Simulation summary

trigonal Na₂CoGaO₄ in P-3m1, no. 164, pressurized to 15 GPa by GGA-PBE → change in cell volume -9.152 %
In2HfZrSi2 in P-3m1, at 6 GPa by GGA-PBE → change in cell volume -5.305 %
tetragonal ordered BaZr₀.₅Ti₀.₅O₃ in P4/mmm, no. 123, pressurized to 4 GPa by GGA-PBEsol → change in cell volume -2.199 %
tetragonal Nd₂ZnTiO₆ in P4/mmm, no. 123, pressurized to 5 GPa by GGA-PBEsol → change in cell volume -2.561 %